1. amorphous Si3N4 with 4.3 NH2 and 4.3 NH per nm², tetrakis(dimethylamido)hafnium adsorbed on a full inhibitor layer of dichlorodimethylsilane (bound by SiMe2Cl2 + H* → SiC2H6Cl* + HCl; 2.6 per nm²), 1.16 nm² cell: optB88-vdW//r2SCAN+rVV10 (remark: not checked against measurements; one patch of a glass that a learned potential made; the slab has a lower form) ΔE_ads for the molecularly adsorbed state (negative = stable) -1.02 eV
2. gas-phase dissociative electron attachment e⁻ + GePhCl3 → GePhCl2⁻ + Cl: ωB97M-V//ωB97X-D3(BJ) (remark: not checked against measurements) thermodynamic threshold energy at 0 K 0.89 eV
3. hydroxyl-terminated α-Al₂O₃(0001) at a bridging OH coverage of 15.3 nm⁻², surface Al atom (bonded to 5 O, and to F of the adsorbate; 1.3 Å below the adsorbate-free surface's top heavy atom) beside reacted PF5 (split into F4HOP (with OH from the slab, with no bond to the surface) and F (on Al)), surface concentration Γ = 0.73 nm⁻²: r2SCAN+rVV10 (remark: other products may be lower) Al-O bond length (min) 1.86 Å, longest Al–O bond length 1.97 Å, Al–F(ads) bond length 1.91 Å
4. wurtzite GaN alloyed with Zn and Hf at 16.7% and 16.7% of the cation sites, respectively, (0001) film, 0% biaxial strain, one Ga₃₂Zn₈Hf₈N₄₈ SQS: DFT (PBEsol) (remark: the same calculation in r2SCAN+rVV10 missed its lab check) optical dielectric constant normal to the c-axis 6.49, ε∞ parallel to c 6.73